Computed values

Task: estimate the DFT (PBEsol) result for As1 Ga2 In2 P3 in Cm (constrained to the In2Ga2P3Sb lattice).
Answer: frequency of the lowest Γ-point optical mode (negative values denote imaginary frequencies) 54.24 cm-1

Q: What does SevenNet-0 (machine-learned potential) give for Ge8 Ti3 W1 in Amm2 (remark: doubtful: it relaxed to a cell whose proportions differ from the given one's by over 8%)?
A: The volume is 16.3 Å³ per atom.

Task: estimate the DFT (PBEsol) result for Ag1 F6 Mn1 Rb2 in Fm-3m (+1.6% [111] uniaxial strain).
Answer: electronic density of states near the Fermi level (within about 0.2 eV) 0.216 states/eV per atom, spin polarisation near the Fermi level 100 %, largest local spin magnetic moment μ_spin 3.333 μ_B, elastic strain energy 0.494 meV/atom and uniaxial stress (tension positive) 0.646 GPa

Q: What does CHGNet 0.3.0 (machine-learned potential) give for Al1 In1 O2 Ti4 in P-6m2 ((10-10) biaxial strain, ε = +0.8%)?
A: The elastic strain energy is 0.613 meV/atom and the mean in-plane normal stress in the tension-positive convention is 0.919 GPa.